First-principles data

YSc2InN4 (space group Cm, #8) by PET-OMAD-S (machine-learned potential) (remark: without LO-TO splitting) → ω_max(Γ) 645 cm⁻¹